formula, symmetry, case, functional, formation energy with Fermi level at valence band top (charge +1) [eV], formation energy with Fermi level at valence band top (charge 0) [eV], formation energy with Fermi level at valence band top (charge -1) [eV]
Ba3CdTa2O9, P-3m1, "titanium substituting for tantalum, in the growth regime where the defect forms most readily", r2SCAN with HSE06 band edges, -0.28, 1.09, 2.09